Calculated properties

We ran r2SCAN+rVV10 with HSE06's edges on CrB-type NiHf (partner: GaN(10-10), face: (0 0 1)) and found that its Schottky barrier for electrons against GaN(10−10) by r2SCAN+rVV10 with HSE06's edges is 1.01 eV and its Schottky barrier for holes against GaN(10−10) by r2SCAN+rVV10 with HSE06's edges is 2.24 eV.
We ran r2SCAN+rVV10 with HSE06 band edges on Fm-3m BaF2(111) on R-3m Sb2Te3(0001) and found that its valence offset (film less substrate) is -4.24 eV and its conduction offset (film less substrate) is 4.38 eV.
When the Na$_2$S (111)/Be$_2$C (111) heterojunction, coincidence cell 2 is calculated with r2SCAN+rVV10 with HSE06 band edges, the valence offset (film less substrate) is -2.31 eV and the conduction offset (film less substrate) is -0.632 eV.
When Fm-3m Ag(110) on Fd-3m ZnAl2O4(110) is calculated with r2SCAN+rVV10 with HSE06 band edges (remark: this method failed a lab check: a barrier's change between two metals on one substrate), the electron barrier is 2.02 eV and the hole barrier is 4.01 eV.
When ZnOsHf$_2$ (#225) (partner: sapphire(0001)) is calculated with r2SCAN, the work of adhesion to sapphire(0001) by r2SCAN is 3.32 J/m².
We ran r2SCAN+rVV10 with HSE06 band edges on the YF$_3$ (010)/hexagonal BN (0001) heterojunction and found that its valence offset (film less substrate) is -4.12 eV and its conduction offset (film less substrate) is 0.680 eV.
When the NbTi/a-ZrO$_2$ interface is calculated with r2SCAN with HSE06 band edges (remark: a learned potential made the glass; doubtful), the hole barrier is 4.03 eV.
When Al$_3$Zr$_7$HfY (#65) is calculated with r2SCAN, the density is 6.37 g/cm³, the energy above competing phases is 57 meV/atom, the cohesive energy is 5.34 eV/atom and the states at Fermi level is 0.90 per eV per atom.